Computed values

Q: What does transition-state theory on rev-vdW-DF2//r2SCAN+rVV10 give for (2,4-dimethylpentadienyl)(ethylcyclopentadienyl)ruthenium adsorbed on amorphous Al2O3 with 7.2 OH per nm² (1.11 nm² cell, gas at 10 Pa) (remark: not checked against measurements; one patch of a glass that a learned potential made; the slab has a lower form)?
A: The log10 of the equilibrium fractional coverage of the molecular (non-dissociated) precursor state at 250 °C, ignoring its reactions is -4.7.

Task: estimate the r2SCAN+rVV10 result for the reaction MoO2Cl2 → MoOCl2* + O* at a full inhibitor layer of ethanol (bound by EtOH → C2H5O* + ½ H2; 5.7 per nm²), less one molecule per cell, on clean Ru(0001) surface (1.57 nm² supercell) (remark: not checked against measurements; the inhibitors move aside, over an unknown barrier).
Answer: ΔE_rxn (separated reactants → adsorbed products) -3.05 eV

Q: What does r2SCAN+rVV10 give for fluorinated rutile-type SnO2(110) bearing 4.7 terminal and 4.7 bridging F per nm², following O-to-F exchange of 0.8 O/nm² (2 F per O) (1.29 nm² surface cell) (remark: a rebuilt layer, which a real surface needn't reach; sensitive to the slab's thickness)?
A: The modification-induced vacuum level shift, measured against the potential deep inside the slab is -0.29 eV.

Q: What does ωB97M-V//ωB97X-D3(BJ) give for the gas-phase dissociative electron attachment e⁻ + FeF2(CO) → FeF(CO)⁻ + F (remark: not checked against measurements; spin-contaminated)?
A: The thermochemical onset at 0 K is 3.75 eV.

Task: estimate the HSE06 on r2SCAN geometries result for diamond-structure Si (Fd-3m) in which In replaces 1.56% of the atoms (N_In = 7.7×10²⁰ cm⁻³) (periodically doped with neutral impurities, r2SCAN cell parameters from before doping, excluding SOC) (remark: not checked against measurements).
Answer: EV − EF (undoped host with the same number of holes in jellium) 0.259 eV

Task: estimate the r2SCAN+rVV10 result for DMAC (AlMe2Cl) on bare Rh(111) (1.01 intact molecules per nm²) (remark: partly dissociated, with a bond stretched by over 18%; at best metastable, as a reacted form is lower in r2SCAN+rVV10).
Answer: shortest Al_ads–Rh_surf bond distance 2.46 Å, shortest Cl_ads–Rh_surf bond distance 2.44 Å, shortest C_ads–Rh_surf bond distance 2.14 Å, largest Δd(Al-C) on adsorption 0.437 Å, largest Δd(Al-Cl) on adsorption 0.164 Å and largest Δd(C-H) on adsorption 0.017 Å

Task: estimate the r2SCAN+rVV10 result for 1,3-dimethylimidazol-2-ylidene adsorbed on bare TiN(100) (0.86 intact molecules per nm²).
Answer: Q_Bader(adsorbate), net -0.02 e and Φ(with adsorbate) − Φ(without adsorbate) -1.11 eV

Q: What does PBEsol on r2SCAN geometries give for a Hf-on-Al substitution (HfAl) in Al2Cu in I4/mcm (remark: not checked against measurements)?
A: The defect formation energy of dissolved Hf, chemical potentials fixed by bulk Hf and bulk Al is -0.29 eV.

Q: What does ωB97M-V//ωB97X-D3(BJ) give for dissociative electron attachment to gas-phase C2F3I yielding CFICF⁻ + F (parent molecule: trifluoroiodoethylene) (remark: not checked against measurements)?
A: The thermochemical onset at 0 K is 2.75 eV.

Q: What does rev-vdW-DF2//r2SCAN+rVV10 give for atomic F adsorbed on Ge(111), with one H on each top Ge atom (coverage 0.80 per nm², reacted: HF (with H from the surface, unbound)) (remark: not checked against measurements; other products may be lower)?
A: The adsorption energy of the reacted state relative to the gas-phase molecule (negative if exothermic) is -3.29 eV.

Q: What does optB88-vdW//rev-vdW-DF2 give for COOH* → CO* + OH* on Co/Si-terminated CoSi(100) (remark: the same calculation in rev-vdW-DF2 missed its lab check; the saddle is mainly another motion than the bond's breaking)?
A: The barrier height from the adsorbed reactant to the transition state is 0.59 eV.

Task: estimate the r2SCAN ΔSCF result for a Ga atom (neighbours O at 1.83, 1.86 and 1.89 Å; H at 1.62 Å; nearest metal Ga at 2.81 Å; 1.62 Å from the defect) at an O vacancy holding one H (charge -1; as H on metal; the missing O was bonded to 2 In, 1 Ga and 1 Zn; nearest metals In at 1.5 Å, In at 1.8 Å, In at 2.6 Å, In at 2.8 Å and Ga at 3.4 Å) in amorphous oxide with a metal composition of In:Ga:Zn = 2:3:1 (remark: not checked against measurements; a learned potential made the glass; metals trap two of the electrons, and in HSE06 such forms are almost never as stable as charge +1; without the cell's charged background, about 0.2 eV higher per unit of positive charge).
Answer: Ga 2p core-level shift (CLS) from the mean Ga binding energy in the pristine film -0.20 eV

Task: estimate the B2GP-PLYP-D3(BJ)//ωB97X-D3(BJ) result for the gas-phase dissociative electron attachment e⁻ + Mo(C4H6)(CO)3 → Mo(CO)3⁻ + 1,3-C4H6 (ligand: butadiene) (remark: not checked against measurements).
Answer: thermochemical onset at 0 K 1.12 eV

Q: What does B3LYP-D4/C-PCM give for the second intermediate in the aqueous cleavage of the Si-O bond of Si(OSiH3)3-OH (a cluster model of SiO2) by HF with H3O⁺ (3 further explicit waters, etchant at 1 mol/L, its parts already together, associative path; at this point: adduct)?
A: The interatomic distance r(Si-O) for the bond to the departing group is 1.860 Å, the new Si–F bond length is 1.720 Å and the bond angle between the newly attached and departing groups is 179 deg.

Task: estimate the r2SCAN with semicore states result for a Ga atom (bonded to 4 O at 1.81 to 1.90 Å) in amorphous oxide of In and Ga in the atomic ratio 1:5 (quenched sample no. 2, free of defects) (remark: such values missed their lab check; a learned potential made the glass).
Answer: quadrupole interaction constant C_Q of the ⁷¹Ga nucleus 11.6 MHz

Q: What does rev-vdW-DF2 on r2SCAN+rVV10 geometries give for one CO molecule in amorphous SiC:H dielectric whose H atomic fraction is 42% (represented by Si40C44H60) (remark: not checked against measurements; the glass is a bond-switching model; for the intact gas, which may also react with the glass)?
A: The solution energy E_sol at the lowest-energy site (gas-phase reference, negative = bound, median over 5 simulation cells) is -0.03 eV.

Task: estimate the DFT (r2SCAN) result for wurtzite GaN with Ca on 25% of the cation sites and Hf on 25% of the cation sites (stress-free, one quasi-random Ga24Ca12Hf12N48 cell) (remark: not checked against measurements).
Answer: ε⊥^S (static, E ⊥ c) 11.15 and εzz (static, z ∥ c) at constant strain 13.68

Q: What does transition-state theory on optB88-vdW//r2SCAN+rVV10 (no better than guessing on published processes) give for the initial uptake of MoCl5 after the inhibitor (dimethylamino)trimethylsilane (100 Pa; a layer with a one-molecule gap in each cell wherever it stays, which leaves bare HfO2 with none) on bare Mo(110) versus bare amorphous HfO2 (precursor partial pressure 10 Pa) (remark: r2SCAN+rVV10 missed its lab check on sticking probabilities; first steps on ideal surfaces, not a film's selectivity; one patch of a glass that a learned potential made; this approach missed its lab check on selectivity; uptake on Mo(110) may be too high; uptake on bare HfO2 may be too high)?
A: The log10 of the uptake rate on Mo(110) over that on bare HfO2 (250 °C) is 0.0, the log10 of the uptake rate on Mo(110) over that on bare HfO2 (400 °C) is 0.0 and the log10 of the uptake rate on Mo(110) over that on bare HfO2 (550 °C) is 0.0.

Q: What does ωB97M-V//ωB97X-D3(BJ) give for the gas-phase dissociative ionization e⁻ + PH2(SiMe3) → PH2⁺ + SiMe3 + 2 e⁻ (remark: not checked against measurements)?
A: The thermochemical onset at 0 K is 12.97 eV.

Q: What does a collision-limit estimate on ωB97M-V//PBE0-D3(BJ) give for the gas-phase reaction CHI3 → CI3 + H (remark: not checked against measurements)?
A: The log10 of the upper-bound first-order rate constant (s⁻¹) in the high-pressure limit at 200 °C is -25.5, the log10 of the upper-bound first-order rate constant (s⁻¹) in the high-pressure limit at 300 °C is -18.1 and the log10 of the upper-bound first-order rate constant (s⁻¹) in the high-pressure limit at 400 °C is -12.9.

Q: What does scalar-relativistic r2SCAN give for a pair of neutral He and Mo atoms in vacuum (lowest-energy electronic solution found, interaction potential in units of the bare nucleus–nucleus Coulomb energy) (remark: not checked against measurements)?
A: The Coulomb screening factor for atoms 0.07 Å apart is 0.576, the Coulomb screening factor for atoms 0.1 Å apart is 0.481, the Coulomb screening factor for atoms 0.125 Å apart is 0.416, the Coulomb screening factor for atoms 0.15 Å apart is 0.362, the Coulomb screening factor for atoms 0.2 Å apart is 0.281 and the Coulomb screening factor for atoms 0.25 Å apart is 0.228.

Q: What does r2SCAN+rVV10 give for free-standing monolayer 1H-MoS2 with a 21.8°, S-S-bonded 5-7 tilt boundary and one adsorbed Na atom (remark: not checked against measurements)?
A: The penetration barrier through the sheet from the landing site is 3.37 eV.

Q: What does rev-vdW-DF2 give for an ordered monolayer of the alkyne C20H38 (R-C≡CH → RCC* + ½ H2, R = octadecyl) on bare Cu(100) surface (coverage 3.94 molecules nm⁻², 1 per surface cell)?
A: The number of gauche defects in the chains is 0 per cell, the average number of bonds to the surface is 6 per molecule and the average adsorbate–substrate bond length d(C–Cu) is 2.12 Å.

Q: What does HSE06 + Boltzmann transport with a constant mean free path give for YCuSi in P63/mmc (r2SCAN structure) (remark: the same calculation in r2SCAN missed its lab check; the mean Hall coefficient's sign depends on the scattering that is assumed)?
A: The ordinary RH (B ∥ a, B → 0, 295 K) is -4.70 ×10⁻¹⁰ m³/C, the ordinary Hall coefficient R0 in the low-field limit (T = 295 K, H ∥ c, negative for electrons) is -9.65 ×10⁻¹⁰ m³/C and the ordinary RH at 295 K (low-field limit, directional average, negative if electron-like) is -6.35 ×10⁻¹⁰ m³/C.

Task: estimate the r2SCAN ΔSCF result for an O atom (neighbours Ga at 1.87 Å (which has 4 O), In at 2.06 Å (4 O), Zn at 2.14 Å (4 O); 2.46 Å from the defect) at an O vacancy (charge +2; the missing O was bonded to 2 Ga and 1 Zn; nearest metals Zn at 1.7 Å, Ga at 2.6 Å, Ga at 2.8 Å, Ga at 3.6 Å and Ga at 3.7 Å) in amorphous InGaZnO4 of low density (5.24 g/cm³) (remark: not checked against measurements; a learned potential made the glass; includes a lasting rearrangement of the glass; without the cell's charged background, about 0.2 eV higher per unit of positive charge).
Answer: O 1s core-level shift (CLS) from the mean O binding energy in the pristine film 0.92 eV

Q: What does r2SCAN+rVV10 give for one Xe atom in glassy phosphosilicate network of composition Si32P4O74 with 0.125 P atoms per Si (solute at rest in its lowest-energy site in one amorphous cell, centred 3 Å from the nearest atom of the solute-free host, minimum solute–host separation r(Xe–O) = 3.21 Å) (remark: the glass is a bond-switching model)?
A: The Xe Bader charge is 0.04 e, the displacement of the most displaced atom of the amorphous host is 0.24 Å and the strain energy stored in the glass is 0.05 eV.

Q: What does HSE06 on r2SCAN geometries give for an In atom (bonded to 5 O and 1 H; to 5 O without the defect; 2.24 Å from the defect) at interstitial H (charge -1; as H on metal; nearest metals In at 1.9 Å, In at 2.2 Å, In at 2.5 Å, In at 3.4 Å and In at 3.6 Å) in amorphous oxide with a metal composition of In:Ga:Zn = 10:1:1 (remark: such values missed their lab check, which had only other elements; a learned potential made the glass; usually not the lowest form at this charge; includes a lasting rearrangement of the glass)?
A: The ¹¹⁵In nuclear quadrupole coupling constant (C_Q) is 184 MHz.

Task: estimate the B2GP-PLYP-D3(BJ)//ωB97X-D3(BJ) result for the gas-phase ion-pair formation e⁻ + BCl(NMe2)2 → BCl(NMe2)⁺ + NMe2⁻ + e⁻ (remark: not checked against measurements).
Answer: thermochemical onset at 0 K 10.59 eV

Q: What does r2SCAN+rVV10 give for the reaction O-H* + Hf(MeCp)2Me(OMe) → O-Hf(MeCp)2Me* + MeOH (Hf(MeCp)2Me(OMe) = methoxo(methyl)bis(methylcyclopentadienyl)hafnium) at a full inhibitor layer of butanethiol (bound by BuSH + OH* → C4H9S* + H2O; 3.3 per nm²) on amorphous HfO2 with 6.7 OH per nm² (1.19 nm² cell) (remark: not checked against measurements; a surface atom is drawn up, over an unknown barrier; an unconfirmed saddle; one patch of a glass that a learned potential made)?
A: The ETS relative to the separated reactants is 0.69 eV, the activation energy from the adsorbed state is 1.74 eV and the change in transition-state energy on inhibition, inhibited minus uninhibited, most favourable site on each surface is 1.40 eV.

Task: estimate the transition-state theory on optB88-vdW//r2SCAN+rVV10 result for the reaction Ru(tmm)(CO)3 → Ru(tmm)(CO)3* (between the inhibitors; Ru(tmm)(CO)3 = tricarbonyl(trimethylenemethane)ruthenium) at a full inhibitor layer of ethanol (bound by EtOH → C2H5O* + ½ H2; 5.9 per nm²) on clean Mo(110) surface (1.54 nm² surface unit cell, gas-phase pressure of 10 Pa) (remark: not checked against measurements; from a constrained structure, not a true saddle; the inhibitors move aside, over an unknown barrier; the top may be a constrained point on the way into the layer; with estimated vibrations).
Answer: log10(k/s⁻¹) from the adsorbed state at 250 °C -1.3

Task: estimate the PBE0-D3(BJ)//ωB97X-D3(BJ) result for the loss of Cl⁻ from LaCl3(C2H4) on gas-phase electron attachment to leave neutral LaCl2(C2H4) (remark: not checked against measurements).
Answer: thermochemical onset at 0 K 1.07 eV

Task: estimate the DD-r2SCAN result for the complex formed by substitutional In and substitutional C (InSi–CSi) in diamond cubic Si in Fd-3m (energetically preferred configuration in each charge state).
Answer: E(0/-1) - E_VBM 0.10 eV, linear pressure coefficient of ε(0/-1) − E_VBM -3 meV/GPa and pressure derivative of the (0/-1) level depth below the conduction-band minimum -14 meV/GPa